r2SCAN+rVV10 run on TiZr2Si2 (P4/mbm) finished: formation energy from the elements = -0.9 eV/atom
DFT-PBEsol run on HfMoSi (Ima2) finished: bulk resistivity at room temperature = 48 μΩ-cm
HSE03 run on GaAl3As2P2 (P3m1) finished: theoretical smallest valence-to-conduction band gap at the same k-point = 2.100 eV
rVV10 run on TiWS2Te2 (P-6m2) finished: total magnetic moment per atom = 0.0 Bohr magnetons per atom
DFT-PBEsol run on Pb6ZnSTe6 (R3m) finished: formation energy from the elements = -0.3 eV/atom
DFT-PBEsol run on Zr2AlC (R3m) finished: density of states within about 0.2 eV of the Fermi energy = 0.375 states/eV per atom, average band velocity magnitude at EF = 4.427 10⁵ m/s
r2SCAN+rVV10 run on La2Ir2Ni (Immm), +3% biaxial strain in the (001) plane finished: density of states within about 0.2 eV of the Fermi energy = 0.470 states/eV per atom, strain energy Es = 24.87 meV/atom, mean in-plane normal stress in the tension-positive convention = 6.143 GPa
DFT-HSE06 run on Sc6O (P-31m), at 1 GPa finished: lowest zone-centre optic mode frequency (negative when imaginary) = 147.0 1/cm